With DFT-HSE06, we obtain for an O vacancy in a stack of amorphous Al2O3 between TiN(001) electrodes (7.1 Å from the electrode's outer plane at interface 1, in the amorphous Al2O3, at a site bonded to 3 Al, 8.6×10¹³ per cm²) (remark: one site in one model; includes a wider rearrangement of the stack; not checked against measurements) a scavenging energy to move this site's O into the electrode (negative if favourable) (on an inner site of the electrode's N, which is pushed towards the interface or into it) of 4.58 eV.